Cs2HI [R-3m, No. 166] by r²SCAN+rVV10 → electron effective mass in the ab plane 0.62 m_0, electron effective mass along c 0.46 m_0